DFT results

Calculations on *CCO → *C2 + *O over Ru(10-11) with harmonic transition-state theory on optB88-vdW//rev-vdW-DF2 (remark: the same calculation in rev-vdW-DF2 missed its lab check on barriers) yield a log10(k_f/s⁻¹) at 200 °C of -3.7, a log10(k_f/s⁻¹) at 300 °C of -0.9, a log10(k_f/s⁻¹) at 400 °C of 1.0 and a base-10 logarithm of the per-site reverse rate constant in s⁻¹ at 300 °C and unit coverages of -1.0.
With harmonic transition-state theory on rev-vdW-DF2, we obtain for cyclo[C(CHC)CCCHCHCH]_ad + O_ad → cyclo[C(CC)CCCHCHCH]_ad + OH_ad on the (321) surface of Mo (remark: this method missed its lab check on barriers) a log10 of the forward rate constant in site⁻¹ s⁻¹ at 200 °C and unit coverages of -5.0, a log10 of the forward rate constant in site⁻¹ s⁻¹ at 300 °C and unit coverages of -1.8, a log10 of the forward rate constant in site⁻¹ s⁻¹ at 400 °C and unit coverages of 0.5 and a base-10 logarithm of the per-site reverse rate constant in s⁻¹ at 300 °C and unit coverages of 3.1.
Calculations on the surface reaction CHCHCHCHCHCHO* + O* ⟶ CHCHCHCHCHCO* + OH* on the Rh(111) slab with harmonic transition-state theory on RPBE//rev-vdW-DF2 yield a log10 of the forward rate constant in site⁻¹ s⁻¹ at 200 °C and unit coverages of -1.0, a log10 of the forward rate constant in site⁻¹ s⁻¹ at 300 °C and unit coverages of 1.5, a log10 of the forward rate constant in site⁻¹ s⁻¹ at 400 °C and unit coverages of 3.3 and a base-10 logarithm of the per-site reverse rate constant in s⁻¹ at 300 °C and unit coverages of 0.2.